HSE06 hybrid DFT run on Rb₂KTeH (space group P4/mmm, tetragonal) finished: calculated band gap = 3.26 eV
r2SCAN meta-GGA run on Mn3WB8 (space group Fmmm) finished: calculated band gap = 0.00 eV
DFT (PBEsol) run on Ca₃YAl₈ (space group P3m1, trigonal) finished: calculated band gap = 0.00 eV
DFT-LDA run on SnHf2SiO8 (space group C2/m), on the lattice of SnGe2SiO8 finished: calculated band gap = 2.67 eV
optB86b-vdW run on HBr phase III (space group Cmc2₁, orthorhombic), 1.5 GPa finished: calculated band gap = 4.11 eV
HSE12s+SOC run on CaLaTi₂O₆ (space group R32, rhombohedral) finished: calculated band gap = 0.00 eV
HISS run on SnCdSeTe (space group Pm, monoclinic), in the unit cell of SnZnSeTe (remark: doubtful) finished: calculated band gap = 0.57 eV
M06-2X run on CdAlPSe (space group R3m) finished: calculated band gap = 4.65 eV